{"compound": "half-Heusler ScPtSb", "space_group": "F-43m", "method": "DFT-r2SCAN", "energy to give off solid Sc [eV per atom]": 2.85}